In2GaAlSb4 (I-4) by HSE06 (remark: doubtful: it includes the strain energy of another functional's geometry) => heat of formation -0.2 eV/atom
CsRbAl2S4 (C2) by vdW-DF2 => cell volume per atom 31 Å³/atom
tetragonal Ca5Se4Te (#87), (001) biaxial strain, ε = -3% by r2SCAN => calculated bandgap energy 2.2 eV
rhombohedral SnBi2S2Te2 (#160) by sX-LDA (remark: doubtful: the gap is so narrow that the bands may be crossed or inverted) => calculated smallest direct gap 0.210 eV